First-principles data

- ordered Ge₀.₇₅Si₀.₂₅O₂ (P2/m): GW (G0W0 from r2SCAN) theoretical E_g 5.08 eV
- L12 YPd₃ (Pm-3m), (111)-oriented surface, 9.4 Å film: DFT-HSE06 theoretical E_g 0.00 eV [experiment: bulk YPd3 (Pm-3m): band gap 0 eV (a metal, no gap)]
- CsAuC₂ (P4/mmm), (110)-oriented surface, 6.7 Å film: DFT-PBEsol theoretical E_g 1.89 eV
- KS (P-62m): DFT-HSE06 theoretical E_g 2.56 eV
- LiFeCl4 (I-4), (100) surface, 11.1 Å film: DFT-HSE06 theoretical E_g 3.24 eV
- CaMg₅InGa (C2/c): rMS-RPBEl theoretical E_g 0.00 eV
- cubic Rb₃Bi, (110)-oriented surface, 9.5 Å film: HISS+SOC theoretical E_g 0.00 eV
- PtNi₃ (R-3m), (10-10)-oriented surface, 6.8 Å film: DFT-HSE06 theoretical E_g 0.00 eV